SiCl2 adsorbed on bare NiSi(010), in the setting Pnma, whose b is the shortest axis, coverage 0.89 per nm², intact
functional: vdW-DF2
remark: not checked against measurements; the thin slab distorts; the surface is metastable, as it has a lower form; at best metastable, as a reacted form is lower in r2SCAN+rVV10
binding energy to the surface (negative if bound): -1.88 eV

ZnEt2 adsorbed on amorphous Si2N2O with 1.7 NH2, 3.4 OH and 3.4 NH per nm², coverage 0.85 per nm², intact
functional: r²SCAN+rVV10
remark: not checked against measurements; one small patch, and a learned potential made the glass; the surface is metastable, as it has a lower form
binding energy to the surface (negative if bound): -0.82 eV